Computed values

Task: estimate the r²SCAN result for monoclinic Pd5Ag2ZnSn2 (C2/m).
Answer: ρ_calc 10.77 g/cc, energy above the lowest-energy combination of other phases 30 meV atom⁻¹, E_coh per atom 3.83 eV per atom and density of states at the Fermi energy 0.37 per eV per atom